First-principles data

LDA predicts that Fe3Co4Ni5 in Pmm2, No. 25 has a density of states within about 0.4 eV of the Fermi level of 0.970 states/eV per atom, a spin polarisation near the Fermi level of -34.70 % and a largest spin moment on one atom of 2.637 μB.
PBE gives an InBP2(11-20) slab in R3m, No. 160 (5.5 Å film) a surface energy of 0.1 J/m2.